| Compound | Space group | Case | Method | Electron affinity (EA) [eV] |
|---|---|---|---|---|
| Ga3In2AsSb4 | Imm2, #44 | (100) surface, 4.4 Å thick film | WC | 3.79 |